Computed values

TiTa2B2 (P4/mbm, No. 127); r2SCAN; plasma energy: 4.64 eV; root-mean-square Fermi velocity: 4.19 ×10⁵ m/s; λ × ρ_0: 10.2 ×10⁻¹⁶ Ω m²; smallest intraband plasma frequency: 4.37 eV; Drude plasma energy (maximum over directions): 5.14 eV; resistivity × MFP along the best axis: 8.04 ×10⁻¹⁶ Ω m²
TiFe4Au (F-43m, No. 216); r2SCAN; magnetisation μ_0M: 1.28 T; DOS spin polarization at E_F: -44 %
Ca4PtGa (C2/c); r2SCAN; mean net atomic charge of Ca from Bader analysis: 1.24 e; mean net atomic charge of Pt from Bader analysis: -2.24 e; mean net atomic charge of Ga from Bader analysis: -2.70 e
TiAu5Zn4 (Pmmm, No. 47); r2SCAN; single-crystal elastic constant C44: 52.3 GPa; single-crystal elastic constant C55: 55.9 GPa; single-crystal elastic constant C66: 54.0 GPa
LiFeP3O9 (P212121, No. 19); r2SCAN+U; energy separation to the next valence band of the same spin: 0.00 eV; splitting between the highest spin-up and highest spin-down valence states: 1.65 eV
Sr2ScPd4Ga3 (P-4m2, No. 115); r2SCAN; shear modulus G: 21.0 GPa; elastic modulus (E): 57.8 GPa; Poisson's ratio σ: 0.38; theoretical density: 6.90 g/cm³; modulus of hydrostatic compression: 78.3 GPa; universal anisotropy: 0.61
CsCo2PuCl8 (R32, No. 155); r2SCAN+U; barycentre of the filled part of the Pu 5f band referenced to the valence band edge E_v: -0.85 eV; Cl 3p electron count per atom (filled states): 5.5; barycentre of the filled part of the Cl 3p band referenced to the valence band edge E_v: -2.42 eV
Ta5VRh2 (P-4m2, No. 115); r2SCAN; single-crystal elastic constant C11: 469 GPa; single-crystal elastic constant C12: 115 GPa; single-crystal elastic constant C13: 123 GPa; single-crystal elastic constant C33: 459 GPa; single-crystal elastic constant C44: 88.5 GPa; single-crystal elastic constant C66: 86.1 GPa
Cs4NaAu3 (Pmm2); r2SCAN; interband imaginary permittivity ε″ at 0.5 eV: 14; interband imaginary permittivity ε″ at 0.75 eV: 11; interband imaginary permittivity ε″ at 1 eV: 8.9; interband imaginary permittivity ε″ at 1.25 eV: 7.8; interband imaginary permittivity ε″ at 1.5 eV: 5.7; interband imaginary permittivity ε″ at 2 eV: 5.2
Fr2PtH4 (I4/mmm); r2SCAN+SOC; valence-band spin splitting: 0.00 meV; spin-splitting coefficient α_VB: 0.00 eV Å; conduction band spin-splitting energy: 0.00 meV; spin-splitting coefficient α for conduction electrons: 0.00 eV Å
CsTlGeI4 (I4mm, No. 107); HSE06; calculated minimum direct band gap: 1.24 eV; calculated E_gap with SO coupling: 1.10 eV; calculated spin-orbit-corrected direct band-gap energy: 1.10 eV
C34H44 (P-1, No. 2); r2SCAN+rVV10; mean net atomic charge of C from Bader analysis: -0.01 e; mean net atomic charge of H from Bader analysis: 0.01 e
Cs2Li2PaS4 (C2/m, No. 12); r2SCAN+rVV10 shifted to the HSE06 gap; calculated onset energy in excess of the band gap E_g: 0.38 eV; lowest photon energy with direct absorption coefficient α_dir ≥ 10 μm⁻¹: 4.81 eV; α_dir(589 nm): 0.36 per μm; photovoltaic efficiency limit of a 0.5 μm film from direct optical transitions: 8.2 %
CaPbTeO6 (P312, No. 149); r2SCAN; energy separation ΔE to the next valence band: 0.07 eV
Na2Li3CuO4 (C2/m, No. 12); r2SCAN; energy separation ΔE to the next valence band: 0.19 eV
AgZn2F6 (C2/m, No. 12); r2SCAN; energy separation to the next valence band of the same spin: 0.29 eV
ZrGeF6 (P2/c, No. 13); r2SCAN+rVV10; Zr 4d electron count per atom (filled states): 1.5; barycentre of the filled part of the Zr 4d band referenced to the valence band edge E_v: -4.88 eV; Ge 4s electron count per atom (filled states): 1.7; barycentre of the filled part of the Ge 4s band referenced to the valence band edge E_v: -3.29 eV; Ge 4p electron count per atom (filled states): 0.9; barycentre of the filled part of the Ge 4p band referenced to the valence band edge E_v: -3.68 eV
Cu2O(AsO4) (Pnnm, No. 58); r2SCAN; Cu 3d contribution to N(E_F) in states per eV per Cu atom: 0.67; As 4s contribution to N(E_F) in states per eV per As atom: 0.002; As 4p contribution to N(E_F) in states per eV per As atom: 0.018; O 2p contribution to N(E_F) in states per eV per O atom: 0.24
YRhGa5 (P4/mmm, No. 123); r2SCAN; DOS at the Fermi level: 0.26 per eV per atom
Ba2ZnTaO6 (Fm-3m); r2SCAN; O 2p electron count per atom (filled states): 5.1; centroid of the occupied O 2p PDOS (E_F = 0): -1.84 eV
Rb3GaP2 (Ibam, No. 72); r2SCAN+rVV10; ΔE_hull: 45 meV per atom; cohesive energy: 2.61 eV atom⁻¹; theoretical density: 3.42 g/cm³
AlHf4N3 (P63/mmc); r2SCAN; calculated E_gap with SO coupling: 0.00 eV
Sc3Ni4Sn2Si2 (Immm, No. 71); r2SCAN; perceptual lightness L*: 77; a* coordinate in CIELAB color space: -3; CIELAB b*: 2; CIELAB chroma C*: 4
Ba3In2MoO9 (P-3m1); r2SCAN shifted to the HSE06 gap; RI at 589 nm (polarization ⊥ c): 2.23; index of refraction for c-polarized light (589 nm): 2.24